Computed values

Hg$_8$Cd$_2$S$_8$TeSe (Pm, #6) | DFT-PBEsol | mean distance from Hg to its 4 nearest neighbours: 2.597 Å
h-MgO (P63/mmc), (11-20) surface, 7.0 Å film | DFT-PBE | theoretical band gap: 2.98 eV; vs lab value: bulk MgO (Fm-3m): band gap = 7.77 eV
cobalt nickel germanide (CoNiGe$_2$) (Pmc2$_1$, #26), (010) surface, 17.8 Å thick film | DFT-PBE | surface energy: 1.77 J/m2
iridium tungsten oxide (IrWO$_5$) (Amm2, #38), (010) surface, 5.9 Å thick film | PET-OMat-S (machine-learned potential) | surface energy: 0.80 J/m2
Hg3Zn2CdS3Se3 (P31m), (10-10) surface, 6.2 Å film | DFT-PBEsol | ionization energy: 5.94 eV
zirconium gallium hydride (ZrGaH$_3$) (Cmcm, #63), (001) surface, 10.9 Å thick film | DFT-PBEsol (remark: doubtful: the cells may differ in a second way, such as a distortion that only some of them made, so their differences needn't come from the stated change) | surface energy: 0.74 J/m2
indium aluminum nitride (InAlN$_2$) (P3m1, #156), (11-20) surface, 6.7 Å thick film | HSE06@PBE | theoretical band gap: 2.07 eV; vs lab value: Al0.5In0.5N (alloy, wurtzite, P63mc): optical gap = 2.56 eV (film, sputtered on sapphire, degenerate n-type 10^20-10^21 cm-3, Burstein-Moss shifted)
MoW$_3$S$_6$Se$_2$ (Cm, #8), 2D form, 2 monolayers | PBE+D3(BJ) | mean distance to the nearest neighbour: 2.425 Å | height between the outermost atoms: 9.485 Å | mean spacing of the layers: 6.181 Å
silver selenide (AgSe$_3$) (Im-3m, #229) | WC (remark: doubtful: it includes the strain energy of another functional's geometry) | formation energy: 0.00 eV/atom
tantalum tungsten sulfide (TaWS$_4$) (P-6m2, #187), Ta$_{\mathrm{W}}^{×}$, 24-site supercell, all Δμ = 0 relative to the elemental phases | PBE+D3(BJ) | formation energy: -0.71 eV
L21 InMnNi$_2$(110) surface, 6.4 Å thick film | DFT-PBE | surface energy: 1.33 J/m2
cadmium tin oxide (Cd$_2$SnO$_4$) (Pbam, #55), (010) surface, 5.0 Å thick film | DFT-PBE | electron affinity: 4.74 eV
indium aluminum selenide (InAlSe$_3$) (R3c, #161), (11-20) surface, 13.3 Å thick film | DFT-PBE | electron affinity: 5.00 eV
cobalt nickel silicide (Co$_3$NiSi$_2$) (P2$_1$/m, #11) | PET-OMat-S (machine-learned potential) | formation energy: -0.47 eV/atom
L11 PtPd (R-3m) | PET-OMAD-S (machine-learned potential) | volume: 14.7 Å³/atom
MgLiN (Imm2), neutral F interstitial, under -2.4% of biaxial strain in the (110) plane, 24-atom cell | DFT-PBE | largest shift of a host atom: 0.102 Å
hafnium zirconium titanium nitride (Hf$_2$ZrTi$_2$N$_5$) (I4/mmm, #139), (110) surface, 6.6 Å thick film | DFT-PBEsol | mean distance to the nearest neighbour: 2.125 Å | distance between the film's outermost nuclei: 4.605 Å | shortest distance between two atoms: 1.988 Å
Zr2Ti2GaAl3 (P2/m) | MACE-MPA-0 (machine-learned potential) | shear modulus (Hill average): 61.27 GPa | Young's modulus (Hill average): 155.5 GPa | highest zone-centre vibration of the computed cell: 301.2 cm⁻¹ | energy of mixing from Ti4GaAl3 and Zr4GaAl3 in the Pmmm structure: 42.45 meV/atom
rock-salt HfC (Fm-3m), (001) surface, 6.9 Å film | DFT (LDA) | mean distance to the nearest neighbour: 2.236 Å | distance between the film's outermost nuclei: 4.536 Å | shortest distance between two atoms: 2.204 Å
lutetium tantalum niobium oxide (Lu$_2$TaNbO$_8$) (I-4m2, #119) | MACE-MPA-0 (machine-learned potential) | highest zone-centre vibration of the computed cell: 889.0 cm⁻¹ | energy of mixing from LuNbO4 and LuTaO4 in the I41/amd structure: -3.757 meV/atom
tin silicide (SnSi$_3$) (C2/m, #12) | DFT-r2SCAN | volume: 23.3 Å³/atom
rubidium sodium telluride (RbNaTe) (F-43m, #216) | DFT-PBEsol | lattice constant a: 7.941 Å | density: 3.131 g/cm³ | mean distance to the nearest neighbour: 3.438 Å | mean distance from Rb to its 4 nearest neighbours: 3.438 Å
Bi$_4$Sb$_2$Te$_9$ (C2/m, #12), 2D form, 1L | MACE-MPA-0+D3(BJ) (machine-learned potential) | formation energy: -0.12 eV/atom
NaLiTi2O4 (C2/m) | DFT-PBE | density: 3.912 g/cm³ | mean distance to the nearest neighbour: 2.099 Å | lattice constant a: 10.71 Å | lattice constant b: 2.958 Å | lattice constant c: 5.140 Å | β of the conventional cell: 98.66 °